r2SCAN gives Be$_2$MnRb$_2$S$_4$ (C2/c) a crystallographic density D$_x$ of 3.19 g cm⁻³, an E$_{hull}$ (compound itself excluded from the hull) of 15 meV/atom and an E$_{coh}$ per atom of 3.97 eV/atom.

r2SCAN predicts that AsTa$_3$W$_6$ (P4/mmm) has an enthalpy of formation of -0.01 eV/atom.